Q: What does DFT-PBEsol give for the band of the skeletal bend at N bonded to two C and Hf (mixed with the skeletal bend at Hf bonded to five C, two N and O; one mode per cell) at the reacting site before the step O-H* + O-Hf(C5H5)(NMe2)2* → (O)2Hf(C5H5)(NMe2)* + HNMe2 (earlier: HfCp(NMe2)3 binds at O-H and loses NMe2 as HNMe2) on amorphous SiO₂ with a surface OH density of 4.1 nm⁻² (computational cell 1.5 nm² in area) (remark: such values missed their lab check in r2SCAN+rVV10; one small patch, and a learned potential made the glass; less sure, as it couples to atoms that were held)?
A: The vibrational frequency in the harmonic approximation is 297 cm^-1.

Q: What does DFT-PBEsol give for the band of the Si-H stretch of SiH bonded to Ge and two Si (one mode per cell) at the reacting site after the step H* + H* → H2(g) (at two bonded surface atoms (Si-H and Ge-H)) on hydrogen-terminated Si(110) surface (computational cell 1.3 nm² in area) (remark: the product may have lower forms)?
A: The vibrational frequency in the harmonic approximation is 2065 cm^-1.